Computed values

Calculations on vanadium (V, which isn't a vacancy) on Y's site in YAl3N4 in Cm (an ordered alloy) with r2SCAN meta-GGA yield a Bader charge of the V atom (defect charge +2) of 1.99 e, a Bader charge of the V atom (defect charge +1) of 1.84 e and a Bader charge of the V atom (defect charge 0) of 1.64 e.